| formula | case | functional | remark | result |
|---|---|---|---|---|
| pristine β-Si3N4(0001) | C atom (bonded to 3 H and Si; one of 2 alike) of intact adsorbed SiMe2(NMe2)2, surface coverage 0.67 nm⁻² | HSE06 ΔSCF on r2SCAN+rVV10 geometries | not checked against measurements; the surface is metastable, as it has a lower form; at best metastable, as a reacted form is lower | core-level C 1s binding-energy shift (relative to C bonded to 3 H and Si in gaseous SiMe2(NMe2)2) 0.74 eV |
| bare Mo(110) | C atom (bonded to 3 H and C; one of 3 alike) of intact adsorbed (3-aminopropyl)triethoxysilane, coverage 0.65 per nm² | PBEsol ΔSCF on r2SCAN+rVV10 geometries | not checked against measurements; the hole is probably overscreened in this small cell | core-level C 1s binding-energy shift (relative to C bonded to 3 H and C in gaseous APTES, after adding the adsorbate-free surface's work function) -0.02 eV |
| fluorinated m-HfO2(001) with 7.6 bridging F/nm² | C atom (bonded to H, O and 2 C) of intact adsorbed iPrOH, surface coverage 0.95 nm⁻² | r2SCAN ΔSCF on r2SCAN+rVV10 geometries | not checked against measurements; one of several forms of this termination; the surface is metastable, as it has a lower form | core-level C 1s binding-energy shift (relative to C bonded to H, O and 2 C in gaseous iPrOH) 0.13 eV; initial-state part of the C 1s shift (relative to C bonded to H, O and 2 C in gaseous iPrOH) 1.28 eV; final-state (screening) part of the C 1s shift (relative to C bonded to H, O and 2 C in gaseous iPrOH) -1.15 eV |
| clean W(110) surface | C atom (bonded to 3 H and N; one of 2 alike) of intact adsorbed HNMe2, surface coverage 0.88 nm⁻² | RPBE ΔSCF on r2SCAN+rVV10 geometries | not checked against measurements | core-level C 1s binding-energy shift (relative to C bonded to 3 H and N in gaseous HNMe2, after adding the adsorbate-free surface's work function) -0.92 eV |